rVV10 predicts that Ti2TeSe6 (C2/m) has a lowest zone-center optical phonon frequency (negative if imaginary) of -122.8 cm⁻¹.
EAM (force field) predicts that Fe₂Pd₆Ag (C2/m) has a lowest zone-center optical phonon frequency (negative if imaginary) of 73.40 cm⁻¹.
PET-MAD-S 1.6 (machine-learned potential) predicts that ScZr₅Zn₄ (P4/mmm) (remark: doubtful: it relaxed to a cell whose proportions differ from the given one's by over 8%) has a lowest zone-center optical phonon frequency (negative if imaginary) of 48.81 cm⁻¹.
PET-OMat-S (machine-learned potential) predicts that Ca₂Pd₂In₃ (C2/m) has a lowest zone-center optical phonon frequency (negative if imaginary) of 63.29 cm⁻¹.
PBEsol gives YAlCO (P63mc) a lowest zone-center optical phonon frequency (negative if imaginary) of 101.8 cm⁻¹.
PBEsol gives MgMnAu₂ (P4/mmm) a lowest zone-center optical phonon frequency (negative if imaginary) of 71.99 cm⁻¹.
rVV10 predicts that SrPb2O2Cl2 (C2/m) has a lowest zone-center optical phonon frequency (negative if imaginary) of 51.50 cm⁻¹.
PBEsol gives Hf₂CuGe (P2₁/m) a lowest zone-center optical phonon frequency (negative if imaginary) of 81.17 cm⁻¹.